Calculated properties

Q: What does DFT-PBE give for PtSiTi (space group Pnma, No. 62)?
A: The calculated band gap is 0.00 eV.

Task: estimate the hybrid DFT (HSE06) result for a sheet of ZrSnSe4 (remark: doubtful: the step to a band edge, which was taken from another method's bands, may not hold here).
Answer: calculated band gap 0.00 eV